Simulation summary

crystal, symmetry, system, functional, remark, defect formation enthalpy ΔH_f [eV]
TeSe5, C2, "neutral Te interstitial, 36-atom cell, Te-rich", PBEsol+D3(BJ), doubtful: it includes the strain energy of another functional's geometry, 1.49
Mo8Ru, I4/mmm, "neutral Mo vacancy (next to 8 Mo), 27-atom cell, Ru-rich", PET-OMat-S (machine-learned potential), -, 2.64
TiCu₃S₄, "P4̄3m, No. 215", "neutral H interstitial defect, vs. pure elements, 32 atoms/cell", r2SCAN meta-GGA, doubtful: it includes the strain energy of another functional's geometry, 0.05
Sc₂CF₂, -, "neutral F vacancy in a sheet, vs. pure elements, 35 atoms/cell", GAM, doubtful: it includes the strain energy of another functional's geometry, 6.14
In₈As₇Sb, "P4̄m2, No. 115", "neutral antisite Sb on the As sublattice (site 3 of 3), vs. pure elements, 32 atoms/cell", PET-OMAD-S+D3(BJ) (machine-learned potential), -, 0.34
Nb₃CrAl₂C₂, "P3m1, No. 156", "neutral antisite Al on the Nb sublattice (site 3 of 3), vs. pure elements, 32 atoms/cell", MS2, doubtful: it includes the strain energy of another functional's geometry, 1.49
La₂YO₃, "P3̄m1, No. 164", "neutral Y vacancy, vs. pure elements, 24 atoms/cell", vdW-DF-cx, doubtful: it includes the strain energy of another functional's geometry, 2.51
Y₃Rh₂AgIn₃, "P31m, No. 157", "neutral antisite Rh on the Y sublattice, vs. pure elements, 27 atoms/cell", r2SCAN meta-GGA, -, 2.34
AuAgIn, P3m1, "neutral Au vacancy (site 2 of 4), 48-atom cell, from the pure elements", PET-OMat-S (machine-learned potential), -, 0.46
IrAsTe, "Pmn2₁, No. 31", "neutral As vacancy, vs. pure elements, 24 atoms/cell", DFT (PBEsol), -, 3.55
CaMnNiP₂, "I4̄m2, No. 119", "neutral Mn vacancy, vs. pure elements, 25 atoms/cell", AM05, doubtful: it includes the strain energy of another functional's geometry, 0.81
Au₂Ag, "Pnma, No. 62", "neutral Au vacancy (site 2 of 2), 24-atom cell, Au-rich growth conditions", HSE06 hybrid DFT, doubtful: it includes the strain energy of another functional's geometry, 0.75